First-principles data

ordered Mg0.25Hg0.75Se0.75Te0.25 (P3m1) was studied in PBEsol, where its elastic stiffness coefficient c44 equals 11.69 GPa, its Poisson's ratio (Voigt–Reuss–Hill average) equals 0.369, its polycrystalline longitudinal sound velocity equals 3.057 km/s, its aggregate shear-wave velocity VS equals 1.391 km/s and its Debye temperature from elastic constants equals 150.8 K.
SrBaSb (I4/mmm) was studied in PET-MAD-S 1.6 (machine-learned potential), where its elastic stiffness coefficient c44 equals 21.20 GPa, its Poisson's ratio (Voigt–Reuss–Hill average) equals 0.209, its polycrystalline longitudinal sound velocity equals 3.398 km/s, its aggregate shear-wave velocity VS equals 2.060 km/s and its Debye temperature from elastic constants equals 199.2 K.
Within PET-MAD-S 1.6 (machine-learned potential), Ca2GeO4 (I4/mmm) (at 16 GPa) is found to have an elastic stiffness coefficient c44 of 79.49 GPa, a Poisson's ratio (Voigt–Reuss–Hill average) of 0.293, a polycrystalline longitudinal sound velocity of 8.635 km/s, an aggregate shear-wave velocity VS of 4.674 km/s and a Debye temperature from elastic constants of 704.6 K.
Within SevenNet-0 (machine-learned potential), Cr4N3 (I4/mmm) is found to have an elastic stiffness coefficient c44 of 40.17 GPa, a Poisson's ratio (Voigt–Reuss–Hill average) of 0.377, a polycrystalline longitudinal sound velocity of 7.499 km/s, an aggregate shear-wave velocity VS of 3.334 km/s and a Debye temperature from elastic constants of 539.1 K.
Within EAM (force field), Co8Pt (I4/mmm) is found to have an elastic stiffness coefficient c44 of 92.60 GPa, a Poisson's ratio (Voigt–Reuss–Hill average) of 0.358, a polycrystalline longitudinal sound velocity of 4.873 km/s, an aggregate shear-wave velocity VS of 2.295 km/s and a Debye temperature from elastic constants of 341.2 K.
Nb2CrMn (Fm-3m) was studied in AM05, where its elastic stiffness coefficient c44 equals 62.34 GPa, its Poisson's ratio (Voigt–Reuss–Hill average) equals 0.331, its polycrystalline longitudinal sound velocity equals 6.339 km/s, its aggregate shear-wave velocity VS equals 3.184 km/s and its Debye temperature from elastic constants equals 440.7 K.
Within Stillinger-Weber (force field), Zn5Se4Te (R3m) is found to have an elastic stiffness coefficient c44 of 24.49 GPa, a Poisson's ratio (Voigt–Reuss–Hill average) of 0.315, a polycrystalline longitudinal sound velocity of 4.674 km/s, an aggregate shear-wave velocity VS of 2.429 km/s and a Debye temperature from elastic constants of 280.5 K.
Within MACE-MPA-0 (machine-learned potential), Ag2CuPS4 (I-42m) is found to have an elastic stiffness coefficient c44 of 16.37 GPa, a Poisson's ratio (Voigt–Reuss–Hill average) of 0.368, a polycrystalline longitudinal sound velocity of 4.178 km/s, an aggregate shear-wave velocity VS of 1.908 km/s and a Debye temperature from elastic constants of 233.9 K.
Within MACE-MPA-0 (machine-learned potential), Ta6FeBi2 (P-62m) is found to have an elastic stiffness coefficient c44 of 84.21 GPa, a Poisson's ratio (Voigt–Reuss–Hill average) of 0.359, a polycrystalline longitudinal sound velocity of 4.016 km/s, an aggregate shear-wave velocity VS of 1.884 km/s and a Debye temperature from elastic constants of 238.3 K.
Within r2SCAN, ordered In0.25Ga0.75Sb0.5As0.5 (R3m) (at 8 GPa) is found to have an elastic stiffness coefficient c44 of 30.43 GPa, a Poisson's ratio (Voigt–Reuss–Hill average) of 0.326, a polycrystalline longitudinal sound velocity of 4.820 km/s, an aggregate shear-wave velocity VS of 2.448 km/s and a Debye temperature from elastic constants of 281.4 K.
Within PBEsol, Rb2MnFeC6N6 (Fm-3m) is found to have an elastic stiffness coefficient c44 of 4.19 GPa, a largest atomic spin magnetic moment of 0.801 μ_B and a Poisson's ratio (Voigt–Reuss–Hill average) of 0.361.
Within MACE-MPA-0 (machine-learned potential), Ga3B2SbN3As3 (P31m) is found to have an elastic stiffness coefficient c44 of 23.09 GPa, a Poisson's ratio (Voigt–Reuss–Hill average) of 0.312, a polycrystalline longitudinal sound velocity of 4.489 km/s, an aggregate shear-wave velocity VS of 2.344 km/s and a Debye temperature from elastic constants of 314.0 K.